[PBEsol ΔSCF on r²SCAN+rVV10 geometries] pristine (010) facet of β-phase Ga₂O₃, surface Ga atom (bonded to 3 O, and to O of the adsorbate; 0.1 Å below the adsorbate-free surface's top heavy atom) beside the adsorbed product of the step H2O → OH* + H* (H2O dissociates at a bond to H), areal coverage of 0.73 per square nanometer (remark: its lab check passed, but had no case like this; the surface is metastable, as it has a lower form; its calibration, in a metal, may not carry over; the product may have lower forms): binding energy Eb of the gallium 2p3/2 level with respect to the vacuum level of the surface without adsorbates (calibrated to one measured line) = 1123.66 eV
[HSE06 ΔSCF on r²SCAN+rVV10 geometries] pristine GaN(101̄0), surface Ga atom (bonded to 3 N, and to Cl of the adsorbate; 0.1 Å below the adsorbate-free surface's top heavy atom) beside intact adsorbed SiMe3Cl, areal coverage of 1.01 per square nanometer (remark: its lab check passed, but had no case like this; its calibration, in a metal, may not carry over; at best metastable, as a reacted form is lower): binding energy Eb of the gallium 2p3/2 level with respect to the vacuum level of the surface without adsorbates (calibrated to one measured line) = 1122.15 eV
[HSE06 ΔSCF on r²SCAN+rVV10 geometries] low-cristobalite SiO₂ (101) facet terminated by single silanols at 4.9/nm², Ga atom (bonded to 3 Cl, and to O of the surface) of intact adsorbed Ga2Cl6, areal coverage of 0.61 per square nanometer (remark: its lab check passed, but had no case like this; partly dissociated, with a bond stretched by over 18%; its calibration, in a metal, may not carry over): binding energy Eb of the gallium 2p3/2 level with respect to the vacuum level of the surface without adsorbates (calibrated to one measured line) = 1125.24 eV
[HSE06 ΔSCF on r²SCAN+rVV10 geometries] pristine GaAs(110), surface Ga atom (bonded to 2 As, and to F of the adsorbate; 0.3 Å below the adsorbate-free surface's top heavy atom) beside reacted NF3 (split into FN (on As and Ga) and 2 × F (on Ga)), areal coverage of 0.74 per square nanometer (remark: its lab check passed, but had no case like this; its calibration, in a metal, may not carry over; other products may be lower): binding energy Eb of the gallium 2p3/2 level with respect to the vacuum level of the surface without adsorbates (calibrated to one measured line) = 1122.31 eV